1. La₂LuTh (space group P3̄m1, no. 164): DFT (PBEsol) formation energy per atom 0.1 eV atom⁻¹